Computed values

Compound & Symmetry & Theory & Remark & NaNO$_{2}$–LiNO$_{2}$ mixing energy (Imm2 endmembers as reference) [meV/atom] \\
\hline
orthorhombic Na$_{2}$LiN$_{3}$O$_{6}$ & Imm2, orthorhombic & PBEsol & doubtful: it includes the strain energy of another functional's geometry & 11.84 \\